Computed values

We ran transition-state theory on rev-vdW-DF2//r2SCAN+rVV10 on the reaction SiHCl3(g) → SiHCl2* + Cl* (dissociative adsorption; the two halves go to the two atoms of one dimer) at whichever two nearby dimer atoms give the lowest path (bare Si and bare Si) on clean Si(001)-2×1, strained by +1.5% in its plane (2.44 nm² cell) (remark: r2SCAN+rVV10 missed its lab check on barriers; a barrierless path may exist) and found that its lg(r/s⁻¹) per free surface site, gas → TS, 1 Torr, 400 °C is 2.3, its lg(r/s⁻¹) per free surface site, gas → TS, 1 Torr, 600 °C is 2.1, its lg(r/s⁻¹) per free surface site, gas → TS, 1 Torr, 800 °C is 2.0, its lg(r/s⁻¹) per free surface site, gas → TS, 1 Torr, 1000 °C is 1.9, its base-10 logarithm of the rate constant (s⁻¹) at 400 °C, with the adsorbed state as the initial state is 10.8 and its base-10 logarithm of the rate constant (s⁻¹) at 600 °C, with the adsorbed state as the initial state is 11.0. We ran transition-state theory on r2SCAN+rVV10 on the etch step (*O)2SiF2 + FNO(g) → (*O)SiF3 + *ONO (FNO breaking the Si-O back bond) on α-quartz SiO$_{2}$(0001) at a coverage of 9.7 F nm⁻² (1.44 nm² cell) (remark: this method missed its lab check on barriers; a lower path may exist) and found that its common logarithm of the rate in s⁻¹ per empty site for crossing the barrier from the gas at 1 Torr and 25 °C is -7.3, its common logarithm of the rate in s⁻¹ per empty site for crossing the barrier from the gas at 1 Torr and 250 °C is -4.0, its common logarithm of the rate in s⁻¹ per empty site for crossing the barrier from the gas at 1 Torr and 600 °C is -2.0, its log10 of the forward rate constant (s⁻¹) at 25 °C, starting from the adsorbed reactant is -0.4 and its log10 of the forward rate constant (s⁻¹) at 250 °C, starting from the adsorbed reactant is 4.2.